zinc-blende GaAs (F-43m), C interstitial, charge +1, spin 1/2, about C2v symmetry, nucleus: As with 4 Ga at 2.43 to 2.46 Å, 5.55 Å from the atom with the most spin, mean of 4 alike by r2SCAN on HSE06 geometries (remark: the isotropic part lacks core polarization; in a test radical the isotropic part was over 25% off the all-electron value) -> ⁷⁵As isotropic hfcc 20.4 MHz, ⁷⁵As anisotropic hyperfine constant b (A∥ = a + 2b) 4.49 MHz